Simulation summary

[DFT-HSE06] TiSe2, 2D sheet: electron affinity = 5.27 eV